Calculations on melt-quenched amorphous Si–Ca–O–N (31.4 at.% Si, 8.3 at.% Ca, 38.6 at.% O and 21.7 at.% N) with r2SCAN with HSE06's shift (remark: a learned potential made the glass) yield a theoretical Tauc gap of 5.35 eV and a refractive index at 633 nm of 1.727.
Calculations on melt-quenched amorphous Si–Al–O–N (32.5 at.% Si, 6.6 at.% Al, 32.9 at.% O and 28 at.% N) with r2SCAN with HSE06's shift (remark: a learned potential made the glass) yield a theoretical Tauc gap of 5.31 eV and a refractive index at 633 nm of 1.738.
Calculations on melt-quenched amorphous Al–La–O–N (43.2 at.% Al, 2.3 at.% La, 27.3 at.% O and 27.3 at.% N) with r2SCAN (remark: a learned potential made the glass) yield a static dielectric constant of 10.8.
With r2SCAN with HSE06's shift, we obtain for melt-quenched amorphous Hf19.1Si9.9Sc5.1O65.8 (remark: a learned potential made the glass) a theoretical Tauc gap of 5.77 eV and a refractive index at 633 nm of 1.900.
Calculations on a-TiNi (atomic ratio Ti:Ni = 64:36) with r2SCAN (remark: a learned potential made the glass) yield a density of 5.900 g/cm³, a mean coordination of 12.4, a mean bond length of 2.749 Å and a formation energy of -0.202 eV/atom.
With r2SCAN, we obtain for melt-quenched amorphous Hf14.7Ta10.8Al7.2O67.3 (remark: a learned potential made the glass) a static dielectric constant of 16.1.
Calculations on melt-quenched amorphous Al–Lu–Zr–O–N (22.2 at.% Al, 17.9 at.% Lu, 3.5 at.% Zr, 35 at.% O and 21.4 at.% N) with r2SCAN (remark: a learned potential made the glass) yield a static dielectric constant of 13.7.
Calculations on melt-quenched amorphous Ti20.1Al15.8O64 with r2SCAN+rVV10 (remark: a learned potential made the glass) yield a density of 3.622 g/cm³, a Young's modulus of 142 GPa, a mean coordination of the cations of 5.19, a mean bond length of 1.895 Å and a formation energy of -3.26 eV/atom.